Crystal  Symmetry  Case  Functional  Remark  Result
C  Fd-3m, #227  carbon-germanium pair (C(i)–Ge(C)), charge +1, spin 1/2, about C1 symmetry, nucleus: Ge with 4 C at 1.78 to 1.82 Å, part of the defect, 2.38 Å from the atom with the most spin  HSE  -  quadrupole coupling eQVzz/h of ⁷³Ge -28.4 MHz; field-gradient asymmetry η 0.13; net spin on the atom (in its Voronoi cell) 0.009 electrons; net s spin on the atom (in its PAW sphere) -0.001 electrons; net p spin on the atom (in its PAW sphere) -0.011 electrons; net d spin on the atom (in its PAW sphere) 0.020 electrons
rutile GeO2  P42/mnm, #136  substitutional gold on the germanium site (AuGe), charge -1, spin 1, about D2h symmetry, nucleus: Ge with 6 O at 1.82 to 1.94 Å, 2.92 Å from the atom with the most spin, mean of 2 alike  r2SCAN on HSE06 geometries  -  quadrupole coupling eQVzz/h of ⁷³Ge -29.1 MHz; net spin on the atom (in its Voronoi cell) -0.001 electrons
monoclinic ZrO2  P21/c, #14  vacancy-germanium pair (VO–GeZr), charge -1, spin 1/2, on the O site with 3 Zr at a mean 2.09 Å, about C1 symmetry, nucleus: Ge with 2 O at 1.88 to 1.93 Å, part of the defect and with the most spin  r2SCAN on HSE06 geometries  -  quadrupole coupling eQVzz/h of ⁷³Ge -46.5 MHz; net spin on the atom (in its Voronoi cell) 0.436 electrons
beta-Si3N4  P63/m, #176  phosphorus-germanium pair (PSi–GeSi), charge 0, spin 1/2, about C1 symmetry, nucleus: Ge with 4 N at 1.86 to 2.02 Å, part of the defect and with the most spin  PBEsol on HSE06 geometries  this charge is never the stable one  quadrupole coupling eQVzz/h of ⁷³Ge 22.8 MHz; net spin on the atom (in its Voronoi cell) 0.334 electrons
beta-Ga2O3  C2/m  Ge on Ga's site next to N on O's site, charge +1, spin 1/2, on the Ga site with 4 O at a mean 1.84 Å and the O site with 3 Ga at a mean 1.87 Å, about C1 symmetry, nucleus: Ge with 3 O at 1.76 to 1.77 Å and 1 N at 1.83 Å, part of the defect, 1.83 Å from the atom with the most spin  HSE  -  quadrupole coupling eQVzz/h of ⁷³Ge -21.3 MHz; field-gradient asymmetry η 0.29; net spin on the atom (in its Voronoi cell) -0.001 electrons; net s spin on the atom (in its PAW sphere) -0.006 electrons; net p spin on the atom (in its PAW sphere) -0.011 electrons; net d spin on the atom (in its PAW sphere) 0.008 electrons
α-Al2O3  R-3c, #167  magnesium-germanium pair (MgAl–GeAl), charge -1, spin 1/2, about C3 symmetry, nucleus: Ge with 6 O at 2.02 to 2.04 Å, part of the defect and with the most spin  r2SCAN on HSE06 geometries  this charge is never the stable one  quadrupole coupling eQVzz/h of ⁷³Ge 7.74 MHz; net spin on the atom (in its Voronoi cell) 0.401 electrons